First-principles data

Q: What does DFT-PBEsol give for TaNb2Sb3 (space group Imm2) (at 1.5 GPa)?
A: The atomic volume is 20.5 Å³/atom.

Task: estimate the DFT-PBEsol result for trigonal AlInBSb3 (space group P3m1).
Answer: minimum optical phonon frequency ω_min at the Γ point (imaginary modes negative) 33.20 cm⁻¹